DFT results

crystal & symmetry & functional & perceptual lightness L* & redness (a*) & b* coordinate in CIELAB colour space & CIELAB chroma C* \\
\hline
Ti₃IrSe₈ & R3̄m & r²SCAN+rVV10 & 66 & 8 & 7 & 11 \\
Sc₄Cu₃Au₂ & C2/m & r²SCAN & 73 & 5 & 6 & 8 \\
Sr2Ir2Al & C2/c & r²SCAN & 73 & 0.00 & 0.00 & 0.00 \\
Mg₆Pd₅Zn & Immm & r²SCAN & 85 & 5 & 8 & 10 \\
La₂Mg₄CuAu & Amm2 & r²SCAN & 86 & -1 & 1 & 1 \\
YFeCo & Imma & r²SCAN & 80 & 1 & 2 & 2 \\
Sc3Pt12Al & P4/mmm & r²SCAN & 81 & -2 & -4 & 4 \\
Mg₂Pt₃Cu₂ & Cmmm & r²SCAN & 81 & -1 & 1 & 2 \\